Calculated properties

crystal; case; functional; remark; activation barrier relative to the adsorbed state [eV]; transition-state energy relative to the separated reactants [eV]
bare TiN(100); "reaction LaCp3 → C15H14La* + H* (by C-H scission, with the H going to the surface's N; LaCp3 = tris(cyclopentadienyl)lanthanum), 1.16 nm² cell"; RPBE//r2SCAN+rVV10; r2SCAN+rVV10 missed its lab check on barriers; 1.05; 1.95